Calculated properties

interstitial Cl atom in the vicinity of the a-Al$_2$O$_3$/a-InGa$_3$Zn$_2$O$_8$ interface (1.3 Å into the amorphous InGa3Zn2O8 from interface 2, bonded to 1 Ga + 1 In + 1 Zn at charge +1, bonded to 1 Ga + 1 Zn at charge -1) was studied in HISS (remark: one site in one model; includes a wider rearrangement of the stack; involves a charge at which the stack's own anions bond to each other; the defect moves or rebonds away from this site; not converged with the cell's size; the same calculation in HSE06 missed its lab check), where its transition level above valence band of amorphous InGa3Zn2O8 (+1/-1) equals 2.19 eV.
Within r2SCAN+rVV10 on rev-vdW-DF2 geometries, an ordered monolayer of the phosphonic acid C6H7O3P (R-PO(OH)2 → RPO3H* + ½ H2, R = phenyl) on bare WC(0001), ending in W (3.9 molecules per nm², 2 per cell) (remark: this kind of calculation missed its lab check; such changes were mostly too negative) is found to have a change in work function on coating of -3.02 eV.
Within RPBE//rev-vdW-DF2, the CH$_2$NH* → CHNH* + H* step on the (001) face of Al/Cu-terminated η2-CuAl, indexed with b < c < a (remark: not checked against measurements) is found to have a reaction energy (each species adsorbed separately) of 0.41 eV.
cleavage of the In-O bond of an In(OH)$_2$(H$_2$O)-OSn(OH)$_3$ model cluster (oxide of In, Ga, Zn or Sn, e.g. IGZO, ITO) by the anion OH⁻ in water (3 further explicit waters, etchant at 1 mol/L, hydrolysis) was studied in LC-ωPBE-D3(BJ)/SMD//B3LYP-D4 (remark: this method missed its lab check; includes the metal's uptake of water; the metal may hold too few waters; forms with a further bridge, which can be much lower, were left out), where its Gibbs energy of the transition state relative to the separated reactants (In-O breaks and H transfer, 25 °C) equals -82.6 kJ/mol.